First-principles data

Formula	Symmetry	Case	Method	Remark	Result
A-La2O3	-	yttrium-aluminum pair (Y_La–Al_La), charge +1, spin 1/2, about C1 symmetry, nucleus: Al with 4 O at 1.80 to 1.81 Å, part of the defect, 3.58 Å from the atom with the most spin	HSE06 hybrid DFT	a lower, rearranged state exists; the isotropic part lacks core polarization	smallest-magnitude principal component of A(²⁷Al) 0.24 MHz; aluminum-27 A-tensor principal value ranked second by magnitude -0.85 MHz; largest-magnitude principal value of the ²⁷Al hyperfine tensor -0.94 MHz
gaseous InCl3(NH3)	-	name: amminetrichloroindium	binary-encounter-Bethe (BEB) theory on G0W0 levels//ωB97X-D3(BJ)	not checked against measurements	total electron ionization cross section at 100 eV 16.8 Å²; total electron ionization cross section at 200 eV 13.4 Å²; total electron ionization cross section at 500 eV 7.93 Å²; total electron ionization cross section at 1000 eV 4.83 Å²
otherwise H-covered Si(110)	-	band of the bend of SiH bonded to three Si (4 modes per cell) at the reacting site after the step SiHCl3(g) → SiHCl2* + Cl* (at two bonded surface atoms (bare Ge and bare Ge)), 1.3 nm² cell	r2SCAN+rVV10	the product may have lower forms	intensity-weighted mean harmonic frequency 624 cm-1; harmonic wavenumber after deuteration (H → D) 465 cm-1
diffusion of the pair of substitutional Mg and a vacancy on Al sites along the Σ5 (210)[001] symmetric tilt grain boundary in L12 Al3Sc	-	-	r2SCAN meta-GGA	not checked against measurements	migration energy along [001] 0.96 eV; migration energy along [1-20] 1.12 eV; lowest-direction migration energy relative to bulk -0.14 eV; migration barrier in the easiest direction minus the bulk's, plus the segregation energy -1.22 eV
chlorine atom adsorbed on Ni/Si-terminated NiSi (111) at a N(CH3)2 precoverage of 3.5 per nm²	-	supercell area of 1.16 nm²	rev-vdW-DF2	-	shortest adsorbate-to-substrate Cl–Si bond distance 2.17 Å
amorphous Ti36Si54C10	-	melt-quenched	DFT (PBEsol)	some light atoms bonded to each other; a learned potential made the glass	density of states at the Fermi level 0.51 states/(eV atom)
sapphire (Al2O3)	-	hydrogen-calcium pair (H_i–Ca_Al), q = +2, S = 1, approximate C1 symmetry	HSE06 hybrid DFT	-	total spin population on the Al atoms -0.03 electrons; total spin population on the Ca atoms 0.03 electrons; total spin population on the H atoms 0.00 electrons; total spin population on the O atoms 2.00 electrons
ordered Mg0.125Zn0.875Se	F-43m	substitutional calcium on the magnesium site, ordered alloy	r2SCAN meta-GGA	-	Bader charge of the Ca atom in charge state 0 1.48 e
amorphous gallium zinc oxide (Ga:Zn = 1:2 in atomic ratio) with interstitial oxygen	-	charge -2, as an oxide ion, with O bonded to Zn at 1.88 Å, Ga at 1.90 Å, Ga at 1.94 Å	r2SCAN meta-GGA	a learned potential made the glass	harmonic wavenumber of the highest localised defect vibration (host immobilised) 661 cm-1; Bader charge of that O -1.32 e
Si GB diffusion in bcc W (along the Σ3(111)[1-10] STGB)	-	-	DFT (PBEsol)	the same calculation in r2SCAN missed its lab check	relative stability of substitutional Si (energy above the lowest-energy Si state there) 0.24 eV; interstitial or interstitialcy Si defect energy, with the most stable Si state there as zero 0.00 eV
a shorted capacitor of polar (Pca21) Hf0.5Zr0.5O2 (111) between Pt(111) electrodes	-	6 cation planes thick, ordered alloy, fcc Pt strained to fit the film, abrupt single-domain model, polarization counted from cubic fluorite, with 1/2 O removed and 1/2 N added for each outermost cation at its top interface, polarized away from the top interface	LDA on r2SCAN+rVV10 geometries	not checked against measurements; an energy is sensitive to the k-mesh; an electrode reconstructed in the reference capacitor; includes any change in the interface's reconstruction	energy change from the stoichiometric interface (relative to O2 and N2 at 0 K, uncorrected) 2.90 eV per O replaced
amorphous Ga-Zn oxide (Ga:Zn = 1:5)	-	O atom (bonded to 4 Zn; 3.15 Å from the defect) at an O vacancy holding two H (charge +2; as one H on metal and a hydroxyl; the missing O was bonded to 4 Zn; nearest metals Zn at 1.9 Å, Zn at 2.0 Å, Zn at 2.4 Å, Zn at 2.7 Å and Zn at 3.5 Å)	HSE06 on r2SCAN geometries	such values missed their lab check; a learned potential made the glass	C_Q(¹⁷O) -2.65 MHz
S* on Si/Ti-terminated TiSi(210)	-	axes b < c < a, 1.0 S atoms/nm², most stable site	rev-vdW-DF2	-	S z-coordinate relative to the top atoms of the clean slab (positive towards vacuum) 1.26 Å; r(S–nearest Si) 2.18 Å; r(S–nearest Ti) 2.42 Å; net Bader charge of S -1.10 e
subsurface interstitial N under the Al/Ru-terminated RuAl(110) surface	-	the most weakly bound atom of an adsorbed layer of 5.3 N atoms/nm² (4 per cell), with the others left on the surface, most stable site 2.15 to 4.3 Å deep	rev-vdW-DF2	this method missed its lab check on pure metals	ΔE vs. N(ads) 0.85 eV
monoclinic HfO2	P2_1/c	zirconium-yttrium pair (Zr_Hf–Y_Hf), charge +1, spin 1, about C1 symmetry, nucleus: Zr with 7 O at 2.00 to 2.27 Å, part of the defect, 3.65 Å from the atom with the most spin	r2SCAN on HSE06 geometries	the isotropic part lacks core polarization; in a test radical the isotropic part was over 25% off the all-electron value	anisotropic component (A∥ − A_iso)/2 of the ⁹¹Zr hyperfine tensor -0.06 MHz
isolated Zr atom on a suspended pristine 1T-SnS2 monolayer	-	-	HSE06+rVV10 on r2SCAN+rVV10 geometries	the same calculation in r2SCAN+rVV10 missed its lab check; may not be converged; a lower state that displaces an atom of the sheet isn't counted	depth of the deepest binding site below the free-atom energy (positive if bound) 6.16 eV